Computed values

[r2SCAN+D3(BJ)] NS2O in P-1, no. 2: lattice constant b = 7.754 Å, lattice constant c = 10.27 Å, density = 2.123 g/cm³, mean distance to the nearest neighbour = 1.535 Å, shortest distance from O to its first shell of neighbours = 1.466 Å, longest distance from O to its first shell of neighbours = 1.467 Å
[GGA-PBEsol] NdFeSi3 in Fmm2, no. 42: lattice constant b = 5.723 Å, lattice constant c = 9.639 Å, density = 5.997 g/cm³, mean distance to the nearest neighbour = 2.366 Å, mean distance from Nd to its 17 nearest neighbours = 3.127 Å
[GGA-PBEsol] Au2TeS in Cmc21 (remark: doubtful): lattice constant b = 12.17 Å
[r²SCAN] PbCdO2 in Pnma, no. 62, at 8 GPa: lattice constant b = 3.553 Å, lattice constant c = 11.70 Å, density = 9.789 g/cm³, mean distance to the nearest neighbour = 2.229 Å, mean distance from the Cd site to its 5 nearest neighbours = 2.246 Å